Cu(100) with 1.0 Cl/nm² on the terrace, etch step *Cu + *Cl → CuCl(g) (the Cu is an adatom, and takes Cl from the terrace), simulation cell with a 1.01 nm² cross-section parallel to the surface by r2SCAN+rVV10 -> Cu-Cl distance at the transition state (a bond that the reaction forms) 2.56 Å, Cu-Cl distance at the transition state (a bond that the reaction breaks, shortest of 4) 2.43 Å, Cu-Cl distance at the transition state (a bond that the reaction breaks, longest of 4) 2.89 Å, lower bound on the transition state's imaginary frequency 58 cm-1